* 4H-SiC (space group P6_3mc, hexagonal), interstitial Rh (Rh_i), 4H polytype, charge +1, spin 1, about C3v symmetry, nucleus: Si with 4 C at 1.85 to 1.88 Å, 4.0 Å from the atom with the most spin, mean of 3 alike: HSE06 (remark: the ground state is unsure; the isotropic part lacks core polarization) isotropic HFCC of ²⁹Si -29.2 MHz, ²⁹Si dipolar hyperfine coupling T (A∥ = a_iso + 2T) -3.37 MHz
* rutile SnO2, In–F complex (In_Sn–F_O), q = +1, S = 1/2, approximate Cs symmetry: r2SCAN on HSE06 geometries summed spin population Σρ(F) 0.00 electrons, summed spin population Σρ(In) -0.01 electrons, summed spin population Σρ(O) 1.03 electrons, summed spin population Σρ(Sn) -0.03 electrons
* interstitial H near the interface of SiO2 on relaxed Si0.5Ge0.5(001), interface 2, 1.0 Å into a-SiO2, charge +1: bonded to 1 Ge + 1 Si, charge -1: bonded to 1 Si: TASK (remark: one site in one model; a metastable level in HSE06; the same calculation in HSE06 missed its lab check) defect transition level (+1/0) above EV of Si0.5Ge0.5 0.35 eV, defect transition level (0/-1) above EV of Si0.5Ge0.5 0.48 eV
* wurtzite ZnO (space group P6_3mc, hexagonal), Pd substitutional on Zn (Pd_Zn), charge 0, spin 1, about Cs symmetry, nucleus: O with 4 Zn at 1.97 to 1.99 Å, 5.11 Å from the atom with the most spin, mean of 3 alike: r2SCAN on HSE06 geometries (remark: in a test radical the isotropic part was over 25% off the all-electron value) ¹⁷O isotropic hyperfine coupling constant -1.58 MHz, ¹⁷O anisotropic hfi parameter (A∥ − a)/2 -0.48 MHz
* cubic Y2O3 (space group Ia-3), Ge on Y's site next to N on O's site, charge -2, C1 symmetry, local vibrational mode: the only one, mainly a stretch of Ge-N: r2SCAN (remark: its lab check passed, but had no case like this) isotopic shift in harmonic frequency on replacing the defect's ¹⁴N with ¹⁵N -18.7 1/cm
* single Pb_ad on clean Al2O3(0001) (α phase): r2SCAN+rVV10 shortest distance to an O atom at the most stable adsorption site 2.36 Å, vertical distance above the outermost atom of the clean surface, at the minimum-energy site 1.88 Å, Bader charge q in the most favorable site 0.49 e, adatom local spin magnetic moment, magnitude, by Hirshfeld analysis at the energetically most favorable site 0.04 Bohr magnetons
* tetragonal TiBaO3 (space group P4mm, tetragonal), Se substitutional on O (Se_O), site 1b, first coordination shell 2 × Ti, average site–Ti distance 2.05 Å: r2SCAN (remark: the perfect host is probably unstable at 0 K) Bader charge on Se for defect charge state q = +4 0.84 e, Bader charge on Se for defect charge state q = +2 -0.16 e, Bader charge on Se for defect charge state q = 0 -1.03 e
* hafnium boride HfB2 (space group P6/mmm, hexagonal), vacancy-mediated Sc diffusion, on the Hf sublattice, in a pair with one Hf vacancy: optB86b-vdW on r2SCAN geometries (remark: not checked against measurements; activation energies built on it missed their lab check) barrier to migration parallel to the (001) plane 6.35 eV, upper bound on the migration barrier for three-dimensional diffusion 8.89 eV, peak energy of the highest impurity–vacancy exchange step, measured from the most strongly bound impurity–vacancy pair 5.20 eV
* β-Si3N4(0001) with 6.0 F and 6.0 NH per nm², band of the antisymmetric Si-N stretch of NH bonded to two Si (mixed with the bend of NH bonded to two Si; Si-F stretch of F bonded to Si; 9 modes per cell), computational cell 1.5 nm² in area: PBEsol mean length of the bonds involved in the stretch 1.701 Å
* gallium antimonide GaSb (space group F-43m, cubic), [111] tensile deformation with full transverse and shear relaxation: r2SCAN (remark: this method missed its lab check; in r2SCAN an instability sets in before the peak) theoretical tensile strength, taken at the first true-stress peak 9.92 GPa, ideal strength to Young's modulus ratio 0.097
* the reaction CCHCHCHCO* → CHCHCHC* + CO* on Ir(100): RPBE//rev-vdW-DF2 activation barrier relative to the adsorbed reactant 0.19 eV
* 2×1-reconstructed (100) face of germanium with one hydrogen atom chemisorbed on every dimer atom, band of the C-H stretch of CH3 bonded to N (the higher in wavenumber of 2 such; one mode per cell) at the reacting site after the step Ge-H* + Hf(NEtMe)4 → Ge-NEtMe* + HfH(NEtMe)3, computational cell 1.3 nm² in area: PBEsol (remark: not checked against measurements; the product may have lower forms; rough, from few k-points) infrared band strength per cell, summed over the two in-plane axes 15 km/mol
* amorphous InGaZnO4 with a low mass density of 5.24 g cm⁻³, 9 non-hydroxyl O atoms (those within 4 Å of the defect) at interstitial H (charge +1; as a hydroxyl; nearest metals Zn at 2.5 Å, In at 2.7 Å, Zn at 3.0 Å, Zn at 3.1 Å and Ga at 3.4 Å): r2SCAN (remark: not checked against measurements; a learned potential made the glass; includes a lasting rearrangement of the glass; without the cell's charged background, about 0.2 eV higher per unit of positive charge) mean initial-state chemical shift in O 1s binding energy with respect to the same sites in the defect-free host 0.02 eV
* the reaction AlH(CH3)2* → AlH(CH3)* + CH3* on Al/Rh-terminated RhAl(110) precovered with 7.9 CH3 per nm², 1.01 nm² cell: optB88-vdW//rev-vdW-DF2 (remark: the same calculation in rev-vdW-DF2 missed its lab check on clean surfaces' barriers; the surface itself rearranges; the layer rearranges into a higher form than its reference, and a lower one may exist; it binds differently on the clean surface; the clean surface's value is doubtful) coverage-induced shift of the transition-state energy from its clean-surface value, both relative to the gas phase 2.83 eV
* gas-phase protolysis WH(CH3O)Cp2 + CH3OH → W(CH3O)2Cp2 + H2: r2SCAN-D4//ωB97X-D3(BJ) (remark: the same calculation in ωB97M-V missed its lab check on transition metals' reaction enthalpies) enthalpy change from reactants to products at 298 K -10.9 kJ/mol
* alpha-quartz SiO2 (space group P3_221, trigonal), S–Hf complex (S_O–Hf_Si), charge +1, spin 1/2, about C1 symmetry, nucleus: Si with 3 O at 1.60 Å and 1 S at 2.13 Å, 2.13 Å from the atom with the most spin: HSE06 (remark: the isotropic part lacks core polarization) isotropic HFCC of ²⁹Si 26.5 MHz, ²⁹Si dipolar hyperfine coupling T (A∥ = a_iso + 2T) 0.54 MHz
* cyclo-C(CH2CH3)CH2CH2CH2CH2_ads at the Rh(100) surface: RPBE//rev-vdW-DF2 (remark: the same calculation in rev-vdW-DF2 missed its lab check) E_form using CH4 gas and H2 gas as references 6.91 eV
* amorphous In-Ga-Zn-O (In:Ga:Zn = 2:3:1), O atom (bonded to 1 In and 2 Ga; 3.36 Å from the defect) at an O vacancy (charge +2; the missing O was bonded to 2 In and 2 Ga; nearest metals Ga at 2.2 Å, In at 2.4 Å, In at 2.5 Å, Ga at 3.0 Å and Ga at 3.3 Å): r2SCAN (remark: such values missed their lab check; a learned potential made the glass) C_Q(¹⁷O) 5.52 MHz, quadrupole asymmetry parameter η 0.54
* pristine Ta(110), ordered monolayer of the carboxylic acid C5H10O2 (R-COOH → RCOO* + ½ H2, R = butyl): BEEF-vdW on rev-vdW-DF2 geometries (remark: not checked against measurements; a small difference, which magnifies errors; at one density or more, a carboxylate has bent over, and binds through its carbon too) differential reaction energy per molecule from 3.72 to 4.35 molecules/nm² (negative = favorable) -1.9 eV, differential reaction energy per molecule from 4.35 to 5.21 molecules/nm² (negative = favorable) -2.2 eV
* amorphous In-Ga-Zn-O (In:Ga:Zn = 1:3:2), O atom (neighbours Ga at 1.81 Å (which has 4 O), Ga at 1.82 Å (4 O)), defect-free quenched configuration #5, spectral broadening 1 eV, measured ZnO peak used as the energy calibration standard: r2SCAN with half a core hole (remark: not checked against measurements; a learned potential made the glass) absolute height of the 1st of 3 peaks in the oxygen K-edge absorption spectrum 1.17 Mb, σ_abs at O K-edge peak 2 of 3 0.52 Mb, peak absorption cross section σ_peak at the oxygen K edge (3rd peak out of 3) 0.46 Mb
* Al(CH3CH(CH2)CH3) adsorbed on Al-terminated Ni2Al3(10-11): RPBE//rev-vdW-DF2 (remark: the same calculation in rev-vdW-DF2 missed its lab check) E_form (ref. Al(s), CH4(g), H2(g)) 2.69 eV
* bixbyite In2O3 (space group Ia-3, cubic), F–Zn complex (F_i–Zn_In), ground-state configuration in each charge state: r2SCAN (remark: the pair may not be bound; not checked against measurements) trap level Et − Ev (-1/-2) 1.02 eV, rate of change with pressure of ET − EV for the (-1/-2) level 4 meV/GPa, linear pressure coefficient of E_CBM − ε(-1/-2) 30 meV/GPa
* amorphous In-Ga-Zn-O (In:Ga:Zn = 4:1:1), O atom (bonded to 2 In and 2 Zn at 2.07 to 2.15 Å), melt-quench model no. 7, without defects: r2SCAN (remark: such values missed their lab check; a learned potential made the glass) C_Q(¹⁷O) -1.98 MHz, quadrupole asymmetry parameter η 0.49
* bare W(110) surface, band of the C-H stretch of CH3 bonded to Si and W (the lower in wavenumber of 2 such; 2 modes per cell) at the reacting site after the step SiMe3(NMe2) → SiMe3* + NMe2*, computational cell 1.1 nm² in area: PBEsol (remark: not checked against measurements; the product may have lower forms) IR intensity per cell from the dynamic dipole normal to the surface 1.3 km/mol